First-principles data

At the PBE level, cubic Cs3Sb (No. 225) (uniaxial strain ∥ [110]: -2%) shows an energy relative to the unstrained cell of 0.656 meV/atom and a uniaxial stress, positive in tension of -0.195 GPa.
At the PET-OMat-S (machine-learned potential) level, cubic K2PtBr6 (Fm-3m) (+3.6% shear strain between [110] and [001]) shows an energy relative to the unstrained cell of -2.680 meV/atom and a shear stress of 0.116 GPa.
According to r2SCAN, TaNbAsP (Pmm2) (+1.5% biaxial strain in the (001) plane, other dimensions held) has an energy relative to the unstrained cell of 10.57 meV/atom and a mean in-plane stress, positive in tension of 6.767 GPa.
At the SevenNet-l3i5 (machine-learned potential) level, YGe2NbO8 (No. 82) (uniaxially strained by +2% along [100], zero transverse strain) shows an energy relative to the unstrained cell of 4.529 meV/atom and a uniaxial stress, positive in tension of 6.528 GPa.